Simulation summary

Calculations on SrZn2Sb2 in P-3m1, no. 164 with DFT (PBEsol) yield a density of states within about 0.2 eV of the Fermi level of 0.044 states/eV per atom.

With DSH, we obtain for KBiSn2O6 in R3 an onset of strong absorption (10 per μm) of 5.047 eV, a reflectance at 589 nm of 11.18 %, a refractive index at 589 nm of 2.005, an extinction coefficient at 589 nm of 0.000, a refractive index at 193 nm of 2.510 and an extinction coefficient at 193 nm of 0.657.

With DFT (PBEsol), we obtain for Hf4Fe3Pt in Pmmm a volume of 15.7 Å³/atom.

With r2SCAN meta-GGA, we obtain for Ni3AgPb2Bi in Cm, no. 8 (on the lattice of Ni3AgSn2Bi) a mean distance to the nearest neighbour of 2.570 Å and a mean distance from the Pb site to its 5 nearest neighbours of 2.650 Å.